Within PBE, CuAu-ordered AlInAs2 (P-4m2) (-1.2% biaxial strain in the (001) plane) is found to have an electron effective mass of 0.06 m0.